Task: estimate the HSE06 on r²SCAN geometries result for Si-site Mg in the core of the 30° Si-core Shockley partial in SiC in No. 216 (Burgers vector 1/6⟨112⟩, line along ⟨110⟩, glide plane (111), core structure: glide set, with its core atoms paired along the line, one defect per 12.3 Å of line) (remark: the same calculation in r2SCAN missed its lab check in Si).
Answer: binding energy to the dislocation (positive = attractive) at a Fermi level 0.77 eV above the VBM 2.94 eV and binding energy to the dislocation (positive = attractive) at a Fermi level 2.23 eV above the VBM 0.96 eV

Task: estimate the RPBE on PBEsol geometries result for interstitial Au at the 1/2⟨110⟩ 60° dislocation in Au in Fm-3m (Burgers vector 1/2⟨110⟩, line along ⟨110⟩, glide plane (111), one defect per 8.7 Å of line) (remark: the same calculation in r2SCAN missed its lab check in other metals; may not be converged with the cell's size).
Answer: binding energy to the dislocation (positive = attractive) 1.84 eV